(110) Sn2Ga2In3 surface (C2/m), 9.1 Å slab
functional: vdW-DF-C09
remark: doubtful: it includes the strain energy of another functional's geometry
surface energy σ: 0.63 J m-2

(11-20) CuAuY2Si2 surface (P-6m2), 4.2 Å slab
functional: SOGGA
remark: doubtful: it includes the strain energy of another functional's geometry
surface energy σ: 1.59 J m-2

(100) PoGa2Se4 surface (I4/m), 11.3 Å slab
functional: HSE
EA: 4.43 eV

Mn5Te6 (R-3)
functional: TM
remark: doubtful: it includes the strain energy of another functional's geometry
ΔHf: -0.19 eV/atom